Calculated properties

- the gas-phase protolysis TaH3Cp2 + CH3OH → TaH2(CH3O)Cp2 + H2: PBE0-D3(BJ)//ωB97X-D3(BJ) (remark: the same calculation in ωB97M-V missed its lab check on transition metals' reaction enthalpies) enthalpy change of the reaction at 298 K -11.2 kJ mol⁻¹
- F out-diffusion at the Cu(100) surface, 1.7 F atoms/nm², from the most stable site 2.15–4.3 Å below the surface to the most stable surface site: rev-vdW-DF2 (remark: not checked against measurements; a lower route may have been missed; the saddle leads to a state with a displaced host atom) overall barrier height excluding zero-point energy 0.03 eV, ΔZPE‡ -0.02 eV, preexponential factor A at 300 °C 8.2e+12 s⁻¹
- aqueous cleavage of the As-O bond of As(OH)2-OAs(OH)2 (a cluster model of the native oxide of a III-V compound of As) by OH⁻, associative attack at 1 molar etchant, with 3 more water molecules included explicitly: ωB97M-V/C-PCM//B3LYP-D4 (remark: this method missed its lab check; no saddle was found, so a constrained structure stands in for it; in ωB97M-V/SMD it lies below a neighboring minimum, so is no barrier from that side) ΔG(isolated reactants → transition state 2) for cleavage of the As–O bond at 25 °C 2.4 kJ mol⁻¹
- clean (10-10) surface of wurtzite ZnO, Si atom (in Cl3Si; bonded to 3 Cl, and to Zn of the surface) of the adsorbed product of the step Si2Cl6 → SiCl3* + SiCl3* (SiCl3 = trichlorosilyl), surface coverage 0.75 nm⁻²: r2SCAN ΔSCF on r2SCAN+rVV10 geometries (remark: its lab check passed, but had no case like this; the product may have lower forms) Si 2p3/2 core ionization energy (relative to the vacuum level of the surface with no adsorbate, calibrated using one experimental peak) 107.37 eV
- amorphous mixed oxide of indium, gallium and zinc in the atomic proportions 4:1:1, In atom (with a share of the trapped electrons; neighbours O at 2.08, 2.10, 2.12 and 2.22 Å; nearest metal In at 2.99 Å; 1.99 Å from the defect) at an O vacancy with one H 2.5 Å away (charge -1; as H on metal; the missing O was bonded to 4 In; the metals nearest to the vacant site are In at 1.9 Å, In at 2.0 Å, In at 2.0 Å, In at 2.4 Å and In at 3.7 Å): r2SCAN ΔSCF (remark: not checked against measurements; a learned potential made the glass; the structure isn't a minimum in HSE06; it may ionize in a larger cell; metals trap two of the electrons, and in HSE06 such forms are almost never as stable as charge +1; includes a lasting rearrangement of the glass; without the cell's charged background, about 0.2 eV higher per unit of positive charge) In 3d core-level binding energy shift relative to the In average in the defect-free film -0.45 eV
- ZrO2 in the monoclinic P21/c phase, in-plane lattice fixed to the polar phase's (011) plane at +1% biaxial strain, most stable orientation of this phase: r2SCAN+rVV10 (remark: not checked against measurements) total energy relative to the ferroelectric orthorhombic (Pca2_1) film 73.1 meV per formula unit
- cristobalite-like GeSe2 in I-42d, #122, Er-on-Ge substitution: r2SCAN+rVV10 with HSE06 band edges (remark: this method missed its lab check; 4f levels left out) transition level ε(+1/-1) measured from the VBM 0.54 eV, transition level ε(+1/-1) measured down from the CBM 1.84 eV
- antipolar o-HfO2 (001) film (Pbca, freestanding, 6 cation layers thick), indices referred to a 10.0 × 5.2 × 5.0 Å cell, clean surfaces, 2 Y substituting for Hf and 1 O vacancy per 52 Å² surface cell, dopants in the second cation layer from the surface: r2SCAN+rVV10 (remark: not checked against measurements; includes a lasting rearrangement of the host; includes a move of the O vacancy to the surface; the k-mesh can miss a band edge) vacuum level on the side nearer the dopants minus the valence band edge energy 6.56 eV, ionization energy at the surface far from the dopants 7.09 eV, EA (surface nearest the dopants) 2.79 eV, depth of the conduction band minimum below the vacuum level of the far face 3.32 eV, calculated VBM–CBM gap (counting any surface states) 3.77 eV
- gas-phase ligand-exchange intermediate (reactants WO2Cl2 + In(CH3)3, products WO2(CH3)Cl + In(CH3)2Cl), singlet state, reacting bonds present: old W–Cl and new W–C only: PBE0-D3(BJ)//ωB97X-D3(BJ) (remark: not checked against measurements) enthalpy change from the free reactants at 298 K -33.1 kJ mol⁻¹
- Si-O bond breaking by acid hydrolysis (H3O⁺, aqueous) in the Si(OSiH3)(OH)2-OSiH3 cluster model of SiO2, etchant 1 mol dm⁻³, 1 additional explicit solvent water, associative mechanism: ωB97M-V/SMD//B3LYP-D4 (remark: this method missed its lab check; with so few waters the separated reactants lie too high, so the etchant seems too reactive) Gibbs energy change ΔG for forming the prereaction complex from the separated reactants at 25 °C 26.7 kJ mol⁻¹, Gibbs free energy change for forming the intermediate adduct from the separated reactants at 25 °C 75.8 kJ mol⁻¹, relative Gibbs energy of TS2 (Si-O cleavage and H transfer, 25 °C, separated reactants = 0) 78.8 kJ mol⁻¹, ΔG of the product complex vs. separated reactants (25 °C) 51.9 kJ mol⁻¹
- C in Fd-3m, interstitial C at the Frank partial of interstitial type, Burgers vector 1/3⟨111⟩, line along ⟨110⟩, fault plane (111), core structure: 5/7 ring, with every atom fourfold, one defect per 10.1 Å of line: HSE06 on r2SCAN geometries (remark: the same calculation in r2SCAN missed its lab check in Si) binding energy to the dislocation (positive = attractive) at a Fermi level 0.15 eV above the VBM 8.25 eV, binding energy to the dislocation (positive = attractive) at a Fermi level 4.24 eV above the VBM 8.87 eV
- gas-phase dissociation Ti(NCO)(NMe2)3 → Ti(NMe2)3 + NCO: ωB97M-V//ωB97X-D3(BJ) (remark: not checked against measurements) dissociation energy at 0 K 4.81 eV
- amorphous mixed oxide of indium, gallium and zinc in the atomic proportions 1:3:6, O atom (bonded to 2 Ga and 1 Zn; 3.78 Å from the defect) at interstitial H (charge +1; as a hydroxyl; nearest metals Zn at 2.3 Å, Zn at 2.4 Å, Ga at 2.5 Å, Zn at 2.6 Å and Ga at 2.7 Å): DFT-r2SCAN (remark: not checked against measurements; a learned potential made the glass; without the cell's charged background, about 0.2 eV higher per unit of positive charge; with the core hole its sign may differ) O 1s XPS binding energy shift (initial-state approximation) referenced to the mean of all O sites in the defect-free film 0.51 eV, change in the atom's initial-state O 1s binding energy on introducing the defect 0.06 eV
- amorphous In-Zn oxide (In:Zn = 1:5), Zn atom (bonded to 5 O; 3.59 Å from the defect) at an O vacancy holding one H (charge -1; as H on metal; the missing O was bonded to 1 In and 3 Zn; nearest metals Zn at 1.8 Å, Zn at 2.0 Å, Zn at 2.2 Å, In at 2.7 Å and Zn at 3.0 Å): LAK on r2SCAN geometries (remark: such values missed their lab check; a learned potential made the glass; it may ionize in a larger cell; metals trap two of the electrons, and in HSE06 such forms are almost never as stable as charge +1; includes a lasting rearrangement of the glass) C_Q(⁶⁷Zn) -20.6 MHz
- Al in Fm-3m, Cu-F pair (Cu on Al's site and F off-centre on a vacant Al site), 108-site supercell, 3.34 Å apart, on lattice sites 2.82 Å apart, sharing 1 host neighbour, F beside 3 Al: PBEsol on rescaled r2SCAN geometries (remark: the same calculation in r2SCAN missed its lab check on indium's pairs in Cu and Ag; may include binding to the vacancy beside F; may not be converged with the k-mesh) Eb (positive if bound) 0.029 eV
- bare InP(110) surface, N atom (bonded to 2 C and Hf, and to In of the surface; one of 2 alike) of intact adsorbed Hf(NMe2)4, surface coverage 0.68 nm⁻²: r2SCAN on r2SCAN+rVV10 geometries net Bader charge of the nitrogen atom in the ground state -1.30 e, Bader charge on N in the core-hole state, including the charge of the hole -1.22 e, change in adsorbate Bader electron population from the ground state to the core-hole state (overestimates electron transfer) 0.26